| formula | system | theory | remark | shortest bond length Al-O [Å] | longest bond length Al-O [Å] | bond length Al-Cl (to the adsorbate) [Å] |
|---|---|---|---|---|---|---|
| amorphous Al2O3 surface with OH at an areal density of 7.2 nm⁻² | surface Al atom (bonded to 5 O, and to Cl of the adsorbate; 2.0 Å below the adsorbate-free surface's top heavy atom) beside intact adsorbed ZrCl4, adsorbed at a surface density of 0.90 × 10¹⁴ per cm² | r²SCAN+rVV10 | one small patch, and a learned potential made the glass; the surface is metastable, as it has a lower form; a bond of the surface opens | 1.84 | 2.09 | 2.35 |